Simulation summary

- V3S in #121: r2SCAN ΔHf -0.6 eV per atom
- KInTe in #62: r2SCAN ΔHf -0.7 eV per atom